At the LAK with a full core hole on r2SCAN geometries level, an O atom (neighbours Ga at 1.80 Å (which has 4 O), Zn at 1.99 Å (4 O), Zn at 2.04 Å (5 O)) in glassy InGaZnO₄ (defect-free quenched model 1 in its rearranged, lower-energy state, convolved with a 1 eV broadening function, energy axis calibrated on the observed ZnO peak) (remark: such values missed their lab check; a learned potential made the glass) shows a leading-edge position of the O K-edge XAS at σ_abs = 0.25 Mb of 531.57 eV, an E_centroid (O K-edge XAS, 528–548 eV) of 538.57 eV, an oxygen K-edge absorption peak energy (1st of 2 peaks) of 536.3 eV and an energy of the 2nd of 2 peaks in the O K-edge XANES of 538.1 eV.